Calculated properties

Q: What does r2SCAN with a full core hole give for an O atom (of a hydroxyl; neighbours In at 2.28 Å (which has 6 O), In at 2.41 Å (6 O), In at 2.48 Å (6 O); H at 0.965 Å; 0.97 Å from the defect) at interstitial H (charge +1; as a hydroxyl; nearest metals In at 2.7 Å, Zn at 2.7 Å, Zn at 2.8 Å, In at 2.8 Å and In at 2.9 Å) in amorphous oxide with a metal composition of In:Ga:Zn = 4:1:1 (broadening of 1 eV, energy axis shifted so the ZnO peak matches experiment) (remark: such values missed their lab check; a learned potential made the glass)?
A: The X-ray absorption onset E_onset at the O K edge (0.25 Mb criterion) is 532.62 eV, the center of mass of the O K-edge XAS spectrum between 528 and 548 eV is 538.73 eV, the E_peak (O K-edge XAS, peak 1 of 3) is 534.5 eV, the energy of the 2nd of 3 peaks in the O K-edge XANES is 536.0 eV and the O K-edge absorption peak energy (3rd of 3 peaks) is 547.3 eV.

Task: estimate the r²SCAN result for Mg_i diffusion in MoN (molybdenum mononitride) (space group Pnma, No. 62) (a > c > b).
Answer: Bader charge on Mg in the most stable configuration 1.61 e, μ(Mg) in the lowest-energy state 0 μB, relaxation volume Ω_rel of the lowest-energy state 15.5 Å3, shortest Mg–N interatomic distance in the most stable configuration 1.87 Å and shortest Mg–Mo interatomic distance in the most stable configuration 2.29 Å

Task: estimate the HSE06 on r2SCAN geometries result for an O atom (bonded to 2 In and 1 Ga; 2.52 Å from the defect) at an O vacancy holding one H (charge -1; as H on metal; the missing O was bonded to 1 In and 2 Ga; nearest metals Ga at 1.6 Å, Ga at 1.6 Å, In at 2.3 Å, In at 3.4 Å and Ga at 3.6 Å) in In-Ga-O in the amorphous phase (In:Ga at. ratio 1:1) (remark: such values missed their lab check; a learned potential made the glass; metals trap two of the electrons, and in HSE06 such forms are almost never as stable as charge +1).
Answer: ¹⁷O QCC (C_Q) 5.82 MHz

Task: estimate the DD-PBE0 on r2SCAN geometries result for an extra La atom in borosilicate glass with four B to 15 Si (q = 0, average of the lowest-energy sites of the cells) (remark: not checked against measurements; the glass is a bond-switching model; charge or spin leaves the guest in some cells).
Answer: solution energy relative to an isolated La atom -3.10 eV

Q: What does transition-state theory on r2SCAN+rVV10 give for the etch step (*N)3Si(NH2) + HF(g) + HF(g) → (*N)2SiF(NH2) + *NH + HF(g) (HF breaking the Si-N back bond, with a second HF as the proton's relay) on amorphous Si3N4 with 4.3 NH2 and 4.3 NH per nm² (1.16 nm² cell, Si site starting with 1.73, 1.73, 1.79 and 1.79 Å bonds to N) (remark: this method missed its lab check on barriers; a higher saddle may lie on the way; its edge-sharing tetrahedra may be unusually reactive; one patch of a glass that a learned potential made; one site of one small amorphous model; the saddle may be that of another motion; the surface is metastable, as it has a lower form)?
A: The log10 of the surface reaction rate constant in s⁻¹ at 25 °C, from the adsorbed state is -1.7, the log10 of the surface reaction rate constant in s⁻¹ at 250 °C, from the adsorbed state is 4.4 and the log10 of the surface reaction rate constant in s⁻¹ at 600 °C, from the adsorbed state is 7.7.

Q: What does HSE give for the Co_Hf defect in ordered Hf0.5Zr0.5O2 (space group Pc, No. 7) (polar orthorhombic phase, Hf and Zr in alternate (001) planes, charge 0, spin 5/2, about C1 symmetry, nucleus: Zr with 7 O at 2.05 to 2.29 Å, 3.65 Å from the atom with the most spin) (remark: not checked against measurements; a lower, rearranged state exists)?
A: The quadrupole interaction constant eQV_zz/h for zirconium-91 is 20.9 MHz and the ηQ is 0.56.

Q: What does harmonic transition-state theory on RPBE//rev-vdW-DF2 give for the decomposition of surface-bound NH3 to surface-bound NH2 and H on Ir(211) with 1.8 coadsorbed CH2CHCH2 per nm² (A = 1.09 nm²)?
A: The log10 of the forward rate coefficient in s⁻¹ at 200 °C is 4.9, the log10 of the forward rate coefficient in s⁻¹ at 300 °C is 6.3, the log10 of the forward rate coefficient in s⁻¹ at 400 °C is 7.3 and the log10 kb (s⁻¹ per site, unit coverages) at 300 °C is 0.2.

Q: What does LC-ωPBE give for a Ge dangling bond (backed by two Si and one Ge) near the interface of SiO2 on relaxed Si0.75Ge0.25(001) (0.9 Å into the Si0.75Ge0.25 from interface 1, total charge 0, reaction: Ge• + HF → Ge-F + H) (remark: one path at one site in one model; the released atom ends up bonded, not free; not checked against measurements)?
A: The formation energy of the initial state from the neutral dangling bond and gas-phase HF is -0.02 eV and the TS energy referenced to the separated reactants, neutral dangling bond and gas-phase HF is 1.62 eV.

Q: What does r2SCAN+rVV10 give for the etch reaction MgF2(s) + 2 H2O(g) → Mg(OH)2(g) + 2 HF(g) of bulk MgF2 (space group P42/mnm)?
A: The ΔE_overall per atom removed is 5.72 eV.

Q: What does r2SCAN+rVV10 give for a short-circuited TaC(111)/ZnO(0001)/TaC(111) capacitor with a wurtzite film and Ta-terminated electrodes (8 cation planes thick, rock-salt TaC strained to fit the film, single domain, planes counted from the interface that the polarization points away from) (remark: not checked against measurements; an interface reacted)?
A: The avg. cation Bader charge, cation plane no. 7 is 0.91 e and the avg. cation Bader charge, cation plane no. 8 is 0.32 e.

Task: estimate the r2SCAN+rVV10 on rev-vdW-DF2 geometries result for an ordered monolayer of the alcohol C8H18O (R-OH → RO* + H*, R = octyl, H* on a surface anion) on bare GaN(10-10) (2.43 molecules per nm², 2 per cell) (remark: this kind of calculation missed its lab check; such changes were mostly too negative).
Answer: coating-induced vacuum level shift without band bending -0.24 eV

Q: What does r2SCAN molecular dynamics give for the recoil ejection of Hf from the surface of a-HfO2 carrying 6.7 OH nm⁻², 3.3 nm⁻² of which were then replaced by Cl (kick along the outward normal to the Hf atom, which has 5 Hf-O and 2 Hf-Cl bonds to the surface and lies 3.39 Å below the highest atom, 1.19 nm² cell at 0 K, one trajectory after a recoil of 15.57 eV, the departing fragment being the kicked atoms with any ligands that hung on them, less any that have broken away) (remark: may be off, as the trajectory didn't conserve energy well; a learned potential made the glass)?
A: The magnetic moment within the departing fragment's atomic spheres at 166.49 fs is 0.00 μB, the magnetic moment within the departing fragment's atomic spheres at 210.94 fs is 0.00 μB, the magnetic moment within the departing fragment's atomic spheres at 257.84 fs is 0.00 μB, the magnetic moment within the departing fragment's atomic spheres at 309.67 fs is 0.00 μB, the magnetic moment within the departing fragment's atomic spheres at 404.06 fs is 0.00 μB and the magnetic moment within the departing fragment's atomic spheres at 458.55 fs is 0.00 μB.

Task: estimate the binary-encounter-Bethe (BEB) theory on G0W0 levels//ωB97X-D3(BJ) result for gaseous BH2(CO) (name: carbonyldihydridoboron) (remark: not checked against measurements).
Answer: energy of the electron-impact ionisation cross-section maximum 80 eV

Q: What does DD-PBE0 give for fluorine substituting for oxygen in amorphous gallium zinc oxide with Ga:Zn = 1:2 (oxygen position formerly bound to one gallium (1.85 Å) and three zinc atoms (2.01, 2.01, 2.10 Å)) (remark: a learned potential made the glass; not checked against measurements; one site in one model; may include the glass's own relaxation)?
A: The (1+/1-) thermodynamic transition level below the conduction band edge is 0.51 eV.

Q: What does HSE give for the Na_C defect in diamond (carbon) (N↑ − N↓ equivalent to 2 μB at q = -1 and 1 μB at q = -2) (remark: the spin is unsure; such energies were too low in their lab check)?
A: The vertical emission energy for radiative electron capture at charge state -1 is 1.14 eV, the optical ionization energy (vertical) for electron detrapping from charge -2 is 1.33 eV, the vertical photoluminescence energy for hole capture at charge -2 is 3.96 eV and the E_abs for hole photoemission to the valence band from q = -1 (vertical) is 4.16 eV.

Q: What does harmonic transition-state theory on RPBE//rev-vdW-DF2 give for the reaction (CH3)2NNH2* → N(CH3)2* + NH2* on Ru(0001) precovered with 1.3 hfac per nm² (1.59 nm² cell, hfac: hexafluoroacetylacetonate) (remark: any barrier to entering the layer is left out; may be too fast, as any rise to the separated fragments isn't counted)?
A: The log10 γ (reaction probability per gas-phase collision with the surface, no blocking by the layer, 300 °C) is -1.6.

Task: estimate the HSE result for interstitial H near the interface of SiO2 on relaxed Si0.5Ge0.5(001) (8.6 Å from interface 1 inside Si0.5Ge0.5, charge-dependent bonding: 2 Si at +1, 1 Si at -1) (remark: one site in one model).
Answer: net spin magnetic moment in charge state -1 0.00 μB, d_min of the H atom (bond to Si, q = -1) 1.610 Å and IAO partial charge on H (charge state -1) -0.21 e

Q: What does harmonic transition-state theory on optB88-vdW//rev-vdW-DF2 give for the reaction CH3NC(CH3)NCH* + O* → CH3NC(CH3)NC* + OH* on Co(0001) (remark: the same calculation in rev-vdW-DF2 missed its lab check on barriers)?
A: The log10 of the forward rate constant in s⁻¹ at 200 °C, per site at unit coverages is 0.1, the log10 of the forward rate constant in s⁻¹ at 300 °C, per site at unit coverages is 2.4, the log10 of the forward rate constant in s⁻¹ at 400 °C, per site at unit coverages is 4.0 and the log10 kb (s⁻¹ per site, unit coverages) at 300 °C is 2.6.

Task: estimate the r²SCAN result for an O vacancy with added NH near the interface of SiO2 on the polar faces of 4H-SiC (model 3) (0.8 Å into the amorphous SiO2 from interface 1, the Si face (0001) of 4H-SiC against SiO2) (remark: one site in one model; shallow levels aren't counted).
Answer: stable charge state q for all Fermi levels in the 4H-SiC gap 0.00 e

Q: What does LDA on r2SCAN+rVV10 geometries give for a shorted capacitor of polar (Pca21) Hf0.5Zr0.5O2 (001) between RuAl(110) electrodes (8 cation planes thick, ordered alloy, CsCl-type RuAl strained to fit the film, abrupt single-domain model, polarization counted from cubic fluorite, with 1/2 O removed and 1/2 F added for each outermost cation at its top interface, polarized away from the top interface) (remark: not checked against measurements)?
A: The top-contact Schottky barrier for electrons minus that of the stoichiometric contact is -0.10 eV.

Task: estimate the r2SCAN+rVV10 result for a single C atom on free-standing single-layer 1H-WSe2 with a monovacancy in the upper Se plane (remark: barely checked against measurements).
Answer: BE at the most stable site (vs. gas-phase atom, positive if bound) 7.48 eV

Q: What does r2SCAN with HSE06 band edges give for the Ca_B defect in c-boron phosphide (atoms exchanged with reservoirs of the pure elements) (remark: not converged with the cell's size; not checked against measurements)?
A: The formation energy (EF = Eg/2) is 5.70 eV and the favoured charge state with the Fermi energy at the middle of the band gap is 0.00 e.

Q: What does r²SCAN give for the Ru_Cd defect in cubic cadmium telluride (net magnetization 1 μB (q = +1), 2 μB (q = 0), metastable geometry for q = 0) (remark: the carrier changes its orbital on the way; from an extrapolated curve; such barriers missed their lab check, and real ones can be far lower)?
A: The Eb,n (classical, CC diagram, q = +1 before capture) is 0.23 eV and the classical hole capture barrier at charge 0 from the configuration coordinate diagram is 0.13 eV.

Task: estimate the r²SCAN result for C diffusion along the Σ13 (510)[001] symmetric tilt grain boundary in fcc Cu (remark: this method missed its lab check).
Answer: interstitial C migration energy along [001] 0.62 eV and interstitial C migration energy along [1-50] 1.50 eV